{"formula": "a-SiO₂ (4.1 OH/nm²)", "case": "reaction [C2H3O2]* + MoF6 → F* + [C2H3O2]MoF5 at a full inhibitor layer of acetic acid (bound by AcOH + OH* → C2H3O2* + H2O; 3.4 per nm²), supercell area of 1.45 nm²", "xc": "r²SCAN+rVV10", "remark": "an unconfirmed saddle; one patch of a glass that a learned potential made; the slab has a lower form", "Bader net atomic charge of the reacting Si at the saddle point [e]": 3.36, "Bader net atomic charge of the reacting O at the saddle point [e]": -1.16, "Bader net atomic charge of the reacting Mo at the saddle point [e]": 3.15, "Bader net atomic charge of the reacting F at the saddle point [e]": -0.80}